DFT results

## Rh [Fm-3m], (111) cleavage with Nb replacing Rh atoms at the fracture plane, Γ_Nb = 4.0 nm⁻² (1 per 4 primitive 2D cells), cell charge q = 0, cleavage between atomic planes spaced by 2.19 Å, pre-cleavage state with Nb in the host
r2SCAN results
remark: r2SCAN probably overstates the clean faces' magnetism
partial charge on niobium from Bader analysis: 1.48 e
minimum Nb-Rh distance: 2.687 angstrom
out-of-plane expansion at the sheet: 0.10 angstrom

## Ir(111), with a quarter layer of O in fcc hollows (2×2), Nb atom (in Cl4Nb; bonded to 4 Cl, and to O and 2 Ir of the surface) of reacted NbCl5 (split into Cl4Nb (on Ir and O) and Cl (on Ir)), coverage 0.98 per nm²
r²SCAN on r²SCAN+rVV10 geometries results
remark: other products may be lower
atoms-in-molecules (AIM) charge on Nb in the ground state: 2.24 e
atoms-in-molecules (AIM) charge on Nb with the core vacancy present and its charge counted: 1.86 e
core-hole-induced increase in the adsorbate's Bader electron count (overestimates CT): 1.21

## Si2Ti [Cmcm], niobium diffusing interstitially, a < c < b
r2SCAN results
Bader charge on Nb in the most stable configuration: 0.95 e
local magnetic moment on Nb in the most stable configuration: 0 μ_B
relaxation volume Ω_rel of the lowest-energy state: 33.1 Å^3
shortest Nb-Si distance in the lowest-energy state: 2.57 angstrom
shortest Nb-Ti distance in the lowest-energy state: 2.82 angstrom

## hydroxylated α-Al2O3(0001), with 15.3 bridging OH per nm², Nb atom (bonded to 5 O, and to O of the surface) of intact adsorbed Nb(OEt)5, coverage 0.73 per nm²
r²SCAN on r²SCAN+rVV10 geometries results
atoms-in-molecules (AIM) charge on Nb in the ground state: 2.84 e

## Mo3Al [Pm-3n], Nb on Mo's site
r2SCAN results
partial charge on niobium from Bader analysis: 0.52 e
magnetic moment on the Nb atom: 0 μ_B
relaxation volume ΔV_rel: 2.6 Å^3
minimum Nb-Mo distance: 2.49 angstrom
minimum Nb-Al distance: 2.78 angstrom

## Nb single atom + 2 V_S (adjacent, both top layer) in free-standing 1H-WS2 monolayer, adsorption minimum, atom coming from beneath the sheet
r²SCAN+rVV10 results
Bader partial charge of niobium: 1.16 e
μ_Nb (Hirshfeld): 2.43 μ_B
total spin moment M_tot: 3 μ_B
minimum Nb–S distance: 2.39 angstrom
minimum Nb–W distance: 2.97 angstrom

## CoSi2 [Fm-3m], Nb migration by the interstitial mechanism
r2SCAN results
Bader charge on Nb in the most stable configuration: 1.01 e
local magnetic moment on Nb in the most stable configuration: 0 μ_B
relaxation volume Ω_rel of the lowest-energy state: 17.4 Å^3
shortest Nb-Si distance in the lowest-energy state: 2.51 angstrom
shortest Nb-Co distance in the lowest-energy state: 2.64 angstrom